DFT (r2SCAN) run on CePtSi(110) surface [I4_1md, no. 109] finished: work function = 3.52 eV
DFT (r2SCAN) run on Li2Au4In3(11-3) surface [C2/m, no. 12] finished: work function = 4.02 eV
DFT (r2SCAN) run on YMg4Cu(110) surface [Cmmm, no. 65] finished: work function = 3.50 eV
DFT (r2SCAN) run on TiNb4C4(31-2) surface [C2/m, no. 12] finished: work function = 3.77 eV
DFT (r2SCAN) run on BaW2O6(120) surface [Cmcm, no. 63] finished: work function = 2.81 eV
r2SCAN+rVV10 run on TiSeCl(102) surface [P2_1/m, no. 11] finished: work function = 5.07 eV
DFT (r2SCAN) run on V2WRe(211) surface [Fm-3m, no. 225] finished: work function = 4.19 eV
DFT (r2SCAN) run on B2 RuGa(210) surface [Pm-3m, no. 221] finished: work function = 4.42 eV